Task: estimate the r²SCAN+rVV10 result for rhombohedral Sb2Te3 (R-3m, No. 166).
Answer: theoretical smallest same-k valence-to-conduction gap with SOC 0.12 eV

Task: estimate the r²SCAN with HSE06 band edges result for interstitial H in Bi3In4S10 (P-1) (in the growth that favours it most).
Answer: formation energy at the VBM for charge state +1 0.11 eV, formation energy at the VBM for charge state 0 1.62 eV and formation energy at the VBM for charge state -1 2.72 eV

Task: estimate the r²SCAN with HSE06 band edges result for substitutional Fe on the Mg site in MgHgO2 (R-3m, No. 166).
Answer: number of unpaired spins in charge state +1 5 and number of unpaired spins in charge state 0 4

Task: estimate the r2SCAN result for a neutral O vacancy in orthorhombic Ba2SiO4 (4c site (0.49, 0.25, 0.58), under O-rich conditions).
Answer: formation enthalpy 6.1 eV

Q: What does r²SCAN+rVV10 with HSE06 band edges give for Cd on the Se site in MgCdSe2 (R3m, No. 160) (3a site (0, 0, 0.88), most favorable growth conditions for the defect)?
A: The formation energy ΔE_f with the Fermi level at the center of the bandgap is 2.06 eV.

Task: estimate the HSE06 result for the (21-34) surface of Sc3GaO6 (R-3) (ending in Sc2O3 over Sc2Ga2O6, from the bulk band edges).
Answer: EA 0.8 eV

Task: estimate the HSE06 result for substitutional La on the Ca site in fluorite CaF2 (remark: shallow levels aren't counted).
Answer: maximum stable defect charge q 1 e

Q: What does r²SCAN with HSE06 band edges give for S on the Ga site in Lu5GaS9 (P-1, No. 2) (remark: further charges may be stable)?
A: The ε(3+/1+) − E_v is 0.29 eV, the E_c − ε(3+/1+) is 2.47 eV, the ε(0/1-) − E_v is 1.44 eV and the E_c − ε(0/1-) is 1.32 eV.